First-principles data

r2SCAN on HSE06 geometries gives Ca on Ga's site in wurtzite GaN (P63mc) (charge +1, spin 1, about Cs symmetry, nucleus: Ga with 4 N at 1.92 to 1.96 Å, 1.96 Å from the atom with the most spin, mean of 4 alike) a ⁶⁹Ga quadrupole coupling constant of 16.6 MHz and a spin-up minus spin-down electron count in the atom's Voronoi cell of -0.007 electrons.